Rh [Fm-3m], randomly placed V atoms on Rh sites, 12.0 per 100 lattice sites by DFT-PBEsol → typical distance from V to the nearest V 2.83 Å, typical distance from V to the nearest Rh 2.57 Å, typical distance from Rh to the nearest Rh 2.63 Å